Nb2Ni [I4/mcm] was studied in r²SCAN, for the best-conducting or the mean polarisation (remark: above a zero of ε1 at 1.23 eV that is too damped to count), where its energy of the lowest plasmon for the best-conducting or the mean polarisation equals 19.44 eV.
half-Heusler MgCuSb was studied in r²SCAN, for the best-conducting or the mean polarisation, where its energy of the lowest plasmon for the best-conducting or the mean polarisation equals 14.94 eV.
La2TeI2 [R-3m] was studied in r²SCAN, for the best-conducting or the mean polarisation (remark: above a zero of ε1 at 1.49 eV that is too damped to count), where its energy of the lowest plasmon for the best-conducting or the mean polarisation equals 10.55 eV.
NiPd2Te6 [P-3m1] (wavelength: 633, thickness: 10) was studied in r²SCAN+rVV10, for the best-conducting or the mean polarisation, where its energy of the lowest plasmon for the best-conducting or the mean polarisation equals 19.89 eV.
Th5IrTe4 [C2/m] was studied in r²SCAN+rVV10, for the best-conducting or the mean polarisation (remark: above a zero of ε1 at 2.04 eV that is too damped to count), where its energy of the lowest plasmon for the best-conducting or the mean polarisation equals 15.93 eV.
Na4AuCd [I422] (wavelength: 633, thickness: 10) was studied in PBEsol, for the best-conducting or the mean polarisation, where its energy of the lowest plasmon for the best-conducting or the mean polarisation equals 7.15 eV.
Within r²SCAN+rVV10, for the best-conducting or the mean polarisation, NaBeAs2 [P4/nmm] is found to have an energy of the lowest plasmon for the best-conducting or the mean polarisation of 3.49 eV.
Within r²SCAN+rVV10, for the best-conducting or the mean polarisation, K2Sr2Pt [R-3m] is found to have an energy of the lowest plasmon for the best-conducting or the mean polarisation of 4.21 eV.